Formula, Space group, Theory, Result
ordered HgSe₀.₇₅Te₀.₂₅, No. 160, DFT-PBEsol, elastic stiffness coefficient c44 12.09 GPa; VRH Poisson's ratio 0.369; aggregate compressional wave velocity V_P 2.889 km/s; isotropic aggregate V_S 1.316 km/s; Θ_D (elastic) 141.8 K
Ta4SiC2Sb, P-6m2, SevenNet-l3i5 (machine-learned potential), elastic stiffness coefficient c44 62.10 GPa; VRH Poisson's ratio 0.352; aggregate compressional wave velocity V_P 4.541 km/s; isotropic aggregate V_S 2.167 km/s; Θ_D (elastic) 294.1 K
TiMoRu₃Co₃, No. 99, PET-OMat-S (machine-learned potential), elastic stiffness coefficient c44 147.3 GPa; VRH Poisson's ratio 0.295; aggregate compressional wave velocity V_P 6.082 km/s; isotropic aggregate V_S 3.280 km/s; Θ_D (elastic) 464.3 K
Ta₂NbSi₂, No. 127, PET-OMat-S (machine-learned potential), elastic stiffness coefficient c44 113.7 GPa; max. Γ phonon freq. (computed cell) 444.5 1/cm; formation energy referenced to the P4/mbm phases of Nb₃Si₂ and Ta₃Si₂ 23.48 meV/atom; VRH Poisson's ratio 0.293; aggregate compressional wave velocity V_P 5.488 km/s; isotropic aggregate V_S 2.968 km/s